According to ωB97M-V//ωB97X-D3(BJ), gaseous InH3(NH3) (name: amminetrihydridoindium) has an In 5p character of the added electron's orbital in the dissociated anion of 74 %, an In 5s character of the added electron's orbital in the dissociated anion of 13 %, a H 1s character of the added electron's orbital in the dissociated anion of 10 % and an RMS orbital radius r_rms of the additional electron in the fragmented negative ion of 2.2 Å.
According to ωB97M-V//ωB97X-D3(BJ), gaseous InMe3(NMe3) (name: trimethyl(trimethylamine)indium) (remark: the ion is at best metastable) has an In 5p character of the added electron's orbital in the dissociated anion of 49 %, an In 5s character of the added electron's orbital in the dissociated anion of 19 %, a C 2p character of the added electron's orbital in the dissociated anion of 10 %, a H 1s character of the added electron's orbital in the dissociated anion of 6 %, a C 2s character of the added electron's orbital in the dissociated anion of 4 % and an excess-electron MO character beyond the occupied free-atom AO shells in the dissociated anion of 11 %.
At the ωB97M-V//ωB97X-D3(BJ) level, gaseous InH(NMe3) (name: hydrido(trimethylamine)indium) (remark: the ion is at best metastable) shows an In 5p character of the added electron's orbital in the dissociated anion of 99 % and an RMS orbital radius r_rms of the additional electron in the fragmented negative ion of 2.9 Å.
At the ωB97M-V//ωB97X-D3(BJ) level, gaseous InMe3(NH3) (name: amminetrimethylindium) (remark: the ion is at best metastable) shows an In 5p character of the added electron's orbital in the dissociated anion of 51 %, an In 5s character of the added electron's orbital in the dissociated anion of 19 %, a C 2p character of the added electron's orbital in the dissociated anion of 9 %, a H 1s character of the added electron's orbital in the dissociated anion of 6 %, an excess-electron MO character beyond the occupied free-atom AO shells in the dissociated anion of 10 % and an RMS orbital radius r_rms of the additional electron in the fragmented negative ion of 2.3 Å.